Calculated properties

SevenNet-0 (machine-learned potential) predicts that orthorhombic CoMg2O3 (Immm) (remark: not the ground state) has a bulk modulus of 149 GPa. r2SCAN meta-GGA gives Sc3CoAl3Ge2 (P-62m) a bulk modulus of 110 GPa.